Simulation summary

r2SCAN-D4//ωB97X-D3(BJ) run on the gas-phase ion-pair formation e⁻ + NbH2 → NbH⁺ + H⁻ + e⁻ (remark: not checked against measurements) finished: minimum energy thermochemically required for the reaction at 0 K = 9.20 eV
B2GP-PLYP-D3(BJ)//ωB97X-D3(BJ) run on the gas-phase dissociative ionization e⁻ + W(C6H6)(CO)3 → W(CO)3 + C6H6⁺ + 2 e⁻ (remark: not checked against measurements) finished: minimum energy thermochemically required for the reaction at 0 K = 12.69 eV
B2GP-PLYP-D3(BJ)//ωB97X-D3(BJ) run on the gas-phase dissociative electron attachment e⁻ + TiOBr → TiO⁻ + Br (remark: not checked against measurements) finished: minimum energy thermochemically required for the reaction at 0 K = 2.90 eV
r2SCAN-D4//ωB97X-D3(BJ) run on F-loss channel forming MoOCl⁻ in DEA to gaseous MoOFCl (remark: not checked against measurements; a ground state's spin is unsure) finished: minimum energy thermochemically required for the reaction at 0 K = 4.42 eV
B2GP-PLYP-D3(BJ)//ωB97X-D3(BJ) run on gas-phase ion-pair formation e⁻ + SbEt3 → SbEt2⁻ + C2H5⁺ + e⁻ (remark: not checked against measurements) finished: minimum energy thermochemically required for the reaction at 0 K = 9.47 eV
ωB97M-V//ωB97X-D3(BJ) run on Br-loss channel forming WO⁻ in DEA to gaseous WOBr (remark: not checked against measurements) finished: minimum energy thermochemically required for the reaction at 0 K = 2.72 eV
ωB97M-V//ωB97X-D3(BJ) run on gas-phase dissociative ionization e⁻ + SiEt4 → SiEt3 + C2H5⁺ + 2 e⁻ (remark: not checked against measurements) finished: minimum energy thermochemically required for the reaction at 0 K = 11.84 eV
ωB97M-V//ωB97X-D3(BJ) run on gas-phase ion-pair formation e⁻ + AsMe2(NCO) → AsMe(NCO)⁺ + CH3⁻ + e⁻ (remark: not checked against measurements) finished: minimum energy thermochemically required for the reaction at 0 K = 10.56 eV
ωB97M-V//ωB97X-D3(BJ) run on electron-induced gas-phase heterolysis of HOCH2CH2OH to CH2CH2OH⁺ and OH⁻ with rearrangement of the cation, parent molecule: ethylene glycol (remark: not checked against measurements) finished: minimum energy thermochemically required for the reaction at 0 K = 8.63 eV
r2SCAN-D4//ωB97X-D3(BJ) run on gas-phase negative ion formation via e⁻ + AgF2 → AgF + F⁻ (remark: not checked against measurements) finished: minimum energy thermochemically required for the reaction at 0 K = -0.83 eV
PBE0-D3(BJ)//ωB97X-D3(BJ) run on the gas-phase dissociative ionization e⁻ + Co(MeCp)H → Co(MeCp)⁺ + H + 2 e⁻ (remark: not checked against measurements) finished: minimum energy thermochemically required for the reaction at 0 K = 9.44 eV
PBE0-D3(BJ)//ωB97X-D3(BJ) run on the gas-phase dissociative ionization e⁻ + BH2(NHMe) → BH2 + NHMe⁺ (rearranged) + 2 e⁻ (remark: not checked against measurements) finished: minimum energy thermochemically required for the reaction at 0 K = 11.84 eV
B2GP-PLYP-D3(BJ)//ωB97X-D3(BJ) run on gas-phase EI fragmentation pathway FeO2 + e⁻ → FeO + O⁺ + 2e⁻ (remark: not checked against measurements; a ground state's spin is unsure) finished: minimum energy thermochemically required for the reaction at 0 K = 17.91 eV
r2SCAN-D4//ωB97X-D3(BJ) run on reaction SiHClBrI(g) + e⁻ → SiHClI⁺(g) + Br⁻(g) + e⁻ (remark: not checked against measurements) finished: minimum energy thermochemically required for the reaction at 0 K = 8.12 eV
PBE0-D3(BJ)//ωB97X-D3(BJ) run on Cl-loss channel forming TiClBr⁻ in DEA to gaseous TiCl2Br (remark: not checked against measurements; a ground state's spin is unsure) finished: minimum energy thermochemically required for the reaction at 0 K = 3.02 eV
PBE0-D3(BJ)//ωB97X-D3(BJ) run on gas-phase EI fragmentation pathway SOBr2 + e⁻ → SBr2 + O⁺ + 2e⁻ (remark: not checked against measurements) finished: minimum energy thermochemically required for the reaction at 0 K = 18.06 eV
r2SCAN-D4//ωB97X-D3(BJ) run on gas-phase dissociative electron attachment e⁻ + Ga(OEt)3 → Ga(OEt)2 + OEt⁻ (remark: not checked against measurements) finished: minimum energy thermochemically required for the reaction at 0 K = 1.95 eV
r2SCAN-D4//ωB97X-D3(BJ) run on reaction SeHF(g) + e⁻ → SeF⁺(g) + H(g) + 2e⁻ (remark: not checked against measurements) finished: minimum energy thermochemically required for the reaction at 0 K = 12.76 eV
CCSD(T)//ωB97X-D3(BJ) run on EI fragmentation SnCl2(OH)2 + e⁻ → [OH]⁺ + SnCl2(OH) + 2e⁻ (gas phase) (remark: not checked against measurements) finished: minimum energy thermochemically required for the reaction at 0 K = 16.70 eV
ωB97M-V//ωB97X-D3(BJ) run on electron-attachment-induced dissociation of gaseous GaBr into Br⁻ and a neutral gallium atom (remark: not checked against measurements) finished: minimum energy thermochemically required for the reaction at 0 K = 0.85 eV
ωB97M-V//ωB97X-D3(BJ) run on gas-phase electron-impact dissociative ionization CH + e⁻ → H⁺ + C + 2e⁻ (remark: not checked against measurements) finished: minimum energy thermochemically required for the reaction at 0 K = 16.91 eV
ωB97M-V//ωB97X-D3(BJ) run on gas-phase negative ion formation via e⁻ + GeCl3(NC4H8) → GeCl2(NC4H8) + Cl⁻, ligand: pyrrolidino (remark: not checked against measurements) finished: minimum energy thermochemically required for the reaction at 0 K = 0.24 eV
B2GP-PLYP-D3(BJ)//ωB97X-D3(BJ) run on gas-phase dissociative electron attachment e⁻ + (CH2SiH3)2 → SiH3CH2CH2⁻ (as loosely held pieces) + SiH3, parent molecule: 1,4-disilabutane (remark: not checked against measurements) finished: minimum energy thermochemically required for the reaction at 0 K = 3.00 eV
B2GP-PLYP-D3(BJ)//ωB97X-D3(BJ) run on the gas-phase dissociative ionization e⁻ + AlMe3(NMe3) → AlMe2(NMe3) + CH3⁺ + 2 e⁻ (remark: not checked against measurements) finished: minimum energy thermochemically required for the reaction at 0 K = 13.40 eV